| formula | system | method | remark | result |
|---|---|---|---|---|
| a-InGaZnO4 | O atom (bonded to 2 In and 2 Zn; 2.49 Å from the defect) at an O vacancy holding one H (charge -1; as H on metal; the missing O was bonded to 1 In and 2 Ga; nearest metals Ga at 1.7 Å, Ga at 1.8 Å, In at 2.4 Å, Zn at 2.8 Å and Zn at 3.2 Å) | DFT-r2SCAN | not checked against measurements; a learned potential made the glass; metals trap two of the electrons, and in HSE06 such forms are almost never as stable as charge +1; without the cell's charged background, about 0.2 eV higher per unit of positive charge; with the core hole its sign may differ | initial-state contribution to the O 1s binding energy shift from the average over O atoms in the defect-free film -0.09 eV; ΔE_B(O 1s, initial state) with respect to the same site in the defect-free cell -0.17 eV |
| amorphous multicomponent oxide with In, Ga and Zn cations in a mole ratio of 3:1:1 | O atom (bonded to 2 In and 1 Ga; 2.86 Å from the defect) at interstitial H (charge -1; as a hydroxyl; nearest metals In at 2.4 Å, In at 2.7 Å, In at 2.7 Å, In at 3.0 Å and Ga at 3.2 Å) | DFT-r2SCAN | not checked against measurements; a learned potential made the glass; the structure isn't a minimum in HSE06; it may ionize in a larger cell; metals trap two of the electrons, and in HSE06 such forms are almost never as stable as charge +1; without the cell's charged background, about 0.2 eV higher per unit of positive charge; with the core hole its sign may differ | initial-state contribution to the O 1s binding energy shift from the average over O atoms in the defect-free film 0.03 eV; ΔE_B(O 1s, initial state) with respect to the same site in the defect-free cell 0.07 eV |
| polar orthorhombic Pca21 phase of HfO2 with sulfur on 3.12% of the anion sites | stress-free, Hf32O62S2 cell, uniform polarization reversal with the polar and spacer layers swapping roles | r2SCAN+rVV10 | this method missed its lab check; real films switch at far lower fields | intrinsic coercive field from max. dE/dP along the path, forward switching 16.2 MV/cm; homogeneous-switching coercive field from the path's steepest slope, backward 14.9 MV/cm |
| CH2NH2* dissociating to CH2NH* + H* on Al/Cu-terminated η2-CuAl(001) (b < c < a) | - | r2SCAN+rVV10//rev-vdW-DF2 | the same calculation in rev-vdW-DF2 missed its lab check | activation energy from the adsorbed reactant 1.35 eV |